Calculated properties

HISS run on a Si dangling bond (backed by two O and one Si) with added Cl near the interface of SiO2 on Si(111), 1.4 Å into the amorphous SiO2 from interface 1 (remark: one site in one model; the site was built around H, so may be tight; a lower structure may be missing; not checked against measurements) finished: binding energy (positive if bound) relative to a free Cl atom (charge 0 before and after) = 4.61 eV, binding energy (positive if bound) relative to a free Cl atom (Fermi level at the VBM of Si) = 3.81 eV, binding energy (positive if bound) relative to a free Cl atom (Fermi level at mid-gap of Si) = 4.51 eV, binding energy (positive if bound) relative to a free Cl atom (Fermi level at the CBM of Si) = 4.61 eV
r2SCAN meta-GGA run on N_2O≡Si• dangling bond with added Cl, near the Si2N2O/Si(001) interface, z = 3.4 Å into amorphous Si2N2O, with z = 0 at interface 2 (remark: one site in one model; the site was built around H, so may be tight; a lower structure may be missing; not checked against measurements) finished: binding energy (positive if bound) relative to a free Cl atom (charge 0 before and after) = 2.65 eV, binding energy (positive if bound) relative to a free Cl atom (Fermi level at the VBM of Si) = 1.30 eV, binding energy (positive if bound) relative to a free Cl atom (Fermi level at mid-gap of Si) = 1.67 eV, binding energy (positive if bound) relative to a free Cl atom (Fermi level at the CBM of Si) = 2.05 eV
HSE06 hybrid DFT run on oxygen-vacancy–chlorine complex near the interface of a-SiO2-capped β-Ga2O3(-201), depth 1.0 Å in β-Ga2O3 (from interface 1) (remark: one site in one model; not checked against measurements) finished: binding energy (positive if bound) relative to a free Cl atom (charge +1 before and after) = 4.13 eV, binding energy (positive if bound) relative to a free Cl atom (Fermi level at the VBM of β-Ga2O3) = 0.21 eV, binding energy (positive if bound) relative to a free Cl atom (Fermi level at mid-gap of β-Ga2O3) = 2.30 eV, binding energy (positive if bound) relative to a free Cl atom (Fermi level at the CBM of β-Ga2O3) = 3.35 eV
HISS run on a Ge dangling bond (backed by two Ge and one Si) with added Cl near the interface of SiO2 on relaxed Si0.25Ge0.75(001), 0.5 Å into the Si0.25Ge0.75 from interface 2 (remark: one site in one model; the site was built around H, so may be tight; a lower structure may be missing; not checked against measurements) finished: binding energy (positive if bound) relative to a free Cl atom (charge 0 before and after) = 3.38 eV, binding energy (positive if bound) relative to a free Cl atom (Fermi level at the VBM of Si0.25Ge0.75) = 3.38 eV, binding energy (positive if bound) relative to a free Cl atom (Fermi level at mid-gap of Si0.25Ge0.75) = 3.38 eV, binding energy (positive if bound) relative to a free Cl atom (Fermi level at the CBM of Si0.25Ge0.75) = 2.90 eV
r2SCAN meta-GGA run on an O vacancy with added Cl near the interface of orthorhombic HfO2(100) on amorphous SiO2, 0.3 Å into the orthorhombic HfO2 from interface 1 (remark: one site in one model; includes a wider rearrangement of the stack; not checked against measurements) finished: binding energy (positive if bound) relative to a free Cl atom (charge +2 before and after) = 0.42 eV, binding energy (positive if bound) relative to a free Cl atom (charge +1 before and after) = 4.03 eV, binding energy (positive if bound) relative to a free Cl atom (charge 0 before and after) = 1.97 eV, binding energy (positive if bound) relative to a free Cl atom (charge -1 before and after) = 3.33 eV, binding energy (positive if bound) relative to a free Cl atom (Fermi level at mid-gap of orthorhombic HfO2) = 2.75 eV, binding energy (positive if bound) relative to a free Cl atom (Fermi level at the CBM of orthorhombic HfO2) = 2.78 eV
HSE06 hybrid DFT run on Si dangling bond (backed by three Si) with added Cl near the interface of SiO2 on Si0.75Ge0.25(001) strained to Si, located in Si0.75Ge0.25, interface 2 at a distance of 0.8 Å (remark: one site in one model; the site was built around H, so may be tight; a lower structure may be missing; not checked against measurements) finished: binding energy (positive if bound) relative to a free Cl atom (charge 0 before and after) = 3.29 eV, binding energy (positive if bound) relative to a free Cl atom (Fermi level at the VBM of Si0.75Ge0.25) = 3.29 eV, binding energy (positive if bound) relative to a free Cl atom (Fermi level at mid-gap of Si0.75Ge0.25) = 3.29 eV, binding energy (positive if bound) relative to a free Cl atom (Fermi level at the CBM of Si0.75Ge0.25) = 3.05 eV